Mg3Cd3S4Se2 (P3m1) was studied in PBEsol, where its bulk modulus equals 56 GPa.

Ca6SO2I6 (P-31m) was studied in rVV10, where its bulk modulus equals 28 GPa.

CoPt6Sn (P4/mmm) (+2% biaxial strain parallel to (001)) was studied in PBEsol+DMFT, where its largest lasting moment of a d shell in the paramagnet equals 1.807 μB and its largest instantaneous moment of a d shell equals 1.974 μB.

AgScInAl (Pmmm) (+1.5% uniaxial strain along [010], other dimensions held) was studied in r2SCAN, where its mean distance to the nearest neighbour equals 3.018 Å, its shortest distance from Ag to its first shell of neighbours equals 3.018 Å and its longest distance from Ag to its first shell of neighbours equals 3.040 Å.

RhSn2 (Cmce) (+1% biaxial strain parallel to (010)) was studied in HSE06, where its density of states within about 0.4 eV of the Fermi level equals 0.295 states/eV per atom, its energy relative to the unstrained cell equals 2.588 meV/atom and its mean in-plane stress, positive in tension equals 2.059 GPa.

Within r2SCAN, CrCo (P4/mmm) is found to have a density of states within about 0.2 eV of the Fermi level of 0.690 states/eV per atom and a mean Fermi velocity of 4.450 10⁵ m/s.

Within HSE06, NbMo8 (I4/mmm) (+0.5% biaxial strain parallel to (001)) is found to have a density of states within about 0.2 eV of the Fermi level of 0.404 states/eV per atom.

Within r2SCAN, RuPtGe2Si2 (R-3m) is found to have a density of 8.400 g/cm³, a mean distance to the nearest neighbour of 2.508 Å, a lattice constant a of 4.052 Å, a lattice constant c of 20.75 Å and a mean distance from the Pt site to its 8 nearest neighbours of 2.536 Å.